Calculated properties

decomposition of surface-bound C2H2 to 2 surface-bound CH fragments on the Ru(10-11) facet | optB88-vdW//rev-vdW-DF2 (remark: not checked against measurements) | reaction energy (each species adsorbed separately): -1.14 eV
CH3Cl* → CH3* + Cl* on the Mo/N-terminated β-Mo2N(001) surface | optB88-vdW//rev-vdW-DF2 (remark: not checked against measurements) | reaction energy (each species adsorbed separately): -1.85 eV
the reaction CH3CH2C* → CH3CHC* + H* on Al-terminated γ-TiAl(110) | optB88-vdW//rev-vdW-DF2 (remark: not checked against measurements) | reaction energy (each species adsorbed separately): -0.03 eV
SiN(CH3)2(ads) → N(CH3)2(ads) + Si(ads) on the Mo(111) surface | rev-vdW-DF2 (remark: not checked against measurements) | reaction energy (each species adsorbed separately): -0.39 eV
reaction CHC* → CH* + C* on Ni/Si-terminated NiSi(010) (axes b < a < c) | RPBE//rev-vdW-DF2 (remark: not checked against measurements) | reaction energy (each species adsorbed separately): -0.11 eV
amorphous HfO2, reaction Hf-O + NH3 → Hf-NH2 + H-O of one molecule with one Hf-O bond, at one 2.2 Å bond picked as typical, with the attacked Hf bonded to 6 O, and the leaving O to 4 Hf at angles of 99°, 102° and 105° to the bond | r2SCAN on r2SCAN+rVV10 geometries (remark: the same calculation in r2SCAN+rVV10 missed its lab check on reaction energies; a learned potential made the glass; other bonds change too; the search is unsure in glasses with a metal; the attacked bond doesn't fully break) | reaction energy (from the free gas and the empty glass, negative if favourable): 2.27 eV
bare r-SnO2(110) (r = rutile), etch step HF(g) → F (on 1 Sn) + H (on 1 O) (HF splitting its H-F bond, starting over Sn and O), 1.29 nm^2 surface supercell | HSE06-D3(BJ)//r2SCAN+rVV10 (remark: not checked against measurements; sensitive to the slab's thickness) | reaction energy (from the separated reactants to the product): -2.17 eV
Rh–O bond scission of RhO* to Rh* + O* over Rh(111) | RPBE//rev-vdW-DF2 (remark: this method puts whole depositions too far uphill) | reaction energy (each species adsorbed separately): -0.28 eV
the reaction C2H4* → CH2CH* + H* on Si-terminated ZrSi2(021) (axes c < a < b) | r2SCAN+rVV10//rev-vdW-DF2 (remark: not checked against measurements) | reaction energy (each species adsorbed separately): -0.31 eV
SiClF2* → SiF2* + Cl* on the Si-terminated TaSi2(10-12) surface | optB88-vdW//rev-vdW-DF2 (remark: not checked against measurements) | reaction energy (each species adsorbed separately): -0.07 eV
reaction SiC* → C* + Si* on Si-terminated PtSi(011) (axes b < a < c) | optB88-vdW//rev-vdW-DF2 (remark: not checked against measurements) | reaction energy (each species adsorbed separately): 0.89 eV
H-covered Si(001)-2×1, strained by +3.0% in its plane, reaction C (second layer) + Si (top layer) → C (top layer) + Si (second layer) (direct exchange between the top two layers; the two bonded atoms swap places directly, with no adatom or vacancy to help), periodic surface cell, 2.51 nm² | RPBE//r2SCAN+rVV10 (remark: not checked against measurements) | reaction energy: -0.67 eV
the reaction Ni(CH3CH(CH2)NC(CH3)NCH(CH3)CH3)(iPr-amd)* → Ni(iPr-amd)* + CH3CH(CH2)NC(CH3)NCH(CH3)CH3* on Al/Ni-terminated NiAl(110), iPr-amd: N,N'-diisopropylacetamidinate | r2SCAN+rVV10//rev-vdW-DF2 (remark: this method puts whole depositions too far uphill) | reaction energy (each species adsorbed separately): -0.15 eV
otherwise clean Ge(001)-(2×1) with the first atom dimerised to one Sb atom, reaction Cl* + H* → HCl(g) (recombinative desorption) at neighbouring atoms of two dimers in one row (Ge-Cl and Ge-H), periodic surface cell, 2.56 nm² | HSE06-D3(BJ)//r2SCAN+rVV10 (remark: not checked against measurements) | reaction energy (to the separated products): 2.01 eV
reaction 2 NH* → NH2* + N* on N-terminated ε-TaN(10-11) | RPBE//rev-vdW-DF2 (remark: not checked against measurements) | reaction energy (each species adsorbed separately): 0.54 eV
H-terminated Si(111) (one H per surface Si atom), etch step (*Si)3SiBr + Br2(g) → (*Si)2SiBr2 + *SiBr (Br2 breaking the Si-Si back bond), supercell cross-section 1.15 nm² | rev-vdW-DF2//r2SCAN+rVV10 (remark: not checked against measurements; a ligand bridges two atoms, which the equation doesn't show; other bonds change too) | reaction energy (from the separated reactants to the product): 0.86 eV
the reaction Al(iPr-amd)(CH3)2* → Al(iPr-amd)(CH3)* + CH3* on Al-terminated θ-CuAl2(001), iPr-amd: N,N'-diisopropylacetamidinate | optB88-vdW//rev-vdW-DF2 (remark: this method puts whole depositions too far uphill) | reaction energy (each species adsorbed separately): -0.25 eV
normal-density SiO2 continuous random network generated by bond switching, reaction Si-O + NH3 → Si-NH2 + H-O of one molecule with one Si-O bond, one representative site, d(Si–O) = 1.61 Å, ∠Si–O–Si = 146°, attacked Si bound to 4 O, leaving O to 2 Si | r2SCAN+rVV10 (remark: this method missed its lab check on reaction energies; the glass is a bond-switching model; other bonds change too) | reaction energy (from the free gas and the empty glass, negative if favourable): 0.95 eV
bare W(110), reaction Mo(NtBu)2(NMe2)2 → Mo(NtBu)2(NMe2)* + NMe2* (Mo(NtBu)2(NMe2)2 = bis(tert-butylimido)bis(dimethylamido)molybdenum) at a full inhibitor layer of 3-hexyne (bound by hexyne → C6H9* + ½ H2; 3.4 per nm²), less one molecule per cell,, 1.48 nm² cell | rev-vdW-DF2//r2SCAN+rVV10 (remark: not checked against measurements; a product has no bond to the surface, and might desorb; other bonds change too; the inhibitors move aside, over an unknown barrier) | reaction energy (from the separated reactants to the adsorbed products): 0.12 eV
CF2(ads) → CF(ads) + F(ads) on the Ir(211) surface | r2SCAN+rVV10//rev-vdW-DF2 (remark: not checked against measurements) | reaction energy (each species adsorbed separately): -0.72 eV
H/O/TiN(111) with a full O layer on the next-layer N sites and an H:O ratio of 1:3, H sitting on O, reaction SiMe2(NMe2)2 → SiC6H18N2(H)* (in which the surface's O-H bond parts, with what it took from the surface in brackets; SiMe2(NMe2)2 = bis(dimethylamino)dimethylsilane), simulation cell cross-section 0.93 nm² | r2SCAN+rVV10 (remark: not checked against measurements) | reaction energy (from the separated reactants to the adsorbed products): -1.24 eV
elementary step *Al(CH3CH(CH2)CH3)(Me-amd) → *Al(CH3CH(CH2)CH3) + *Me-amd on the Al/Rh termination of RhAl(110), Me-amd: N,N'-dimethylacetamidinate | rev-vdW-DF2 (remark: this method puts whole depositions too far uphill) | reaction energy (each species adsorbed separately): 0.27 eV
reaction SiCl* + H* → HCl* + Si* on Ru/Si-terminated CsCl-type RuSi(110) | RPBE//rev-vdW-DF2 (remark: not checked against measurements) | reaction energy (each species adsorbed separately): 1.60 eV
CH3C(CH)O(ads) → CH3C(C)O(ads) + H(ads) on the Ni(111) surface | r2SCAN+rVV10//rev-vdW-DF2 (remark: not checked against measurements) | reaction energy (each species adsorbed separately): 0.14 eV